Computed values

1. La4Ni3C5 (space group C2/m): DFT (r2SCAN) CIELAB lightness 73, color coordinate a* 1, colour coordinate b* 6, chroma in the CIE L*a*b* colour space 6
2. Ca2NpIr3 (space group R-3m): DFT (r2SCAN) CIELAB lightness 77, color coordinate a* -2, colour coordinate b* 0.00, chroma in the CIE L*a*b* colour space 2